Crystal; Space group; Theory; Result
CdMn3Br8; R-3m; HSE; calculated direct band gap 3.78 eV
Gd2O2(CN2); #164; r²SCAN; maximum spin moment within an atomic sphere 6.85 μB
CsRhMo2O8; #164; r²SCAN + SOC; "VB spin splitting 0.00 meV; linear-in-k valence-band spin-splitting parameter 0.00 eV Å; CB spin splitting 0.00 meV; spin-splitting coefficient αCB 0.00 eV Å"
LiHgAsCl6; C2; HSE; "calculated direct band gap 3.45 eV; calculated band gap in the presence of spin-orbit coupling 3.31 eV; calculated minimum direct band gap with spin-orbit coupling 3.42 eV"
Na2PdIn8; #123; r²SCAN; "Re(ε) at 633 nm -28; dielectric loss factor ε″ at 633 nm wavelength 19"
Pt3InO6; #65; r²SCAN; "Re(ε) at 633 nm 10; dielectric loss factor ε″ at 633 nm wavelength 4.8"
Mn3F8·12H2O; #2; r²SCAN+U+rVV10; ΔHf -1.51 eV atom⁻¹
C11H14N2O6S; #4; r²SCAN+rVV10; conduction-band effective mass 3.00 mₑ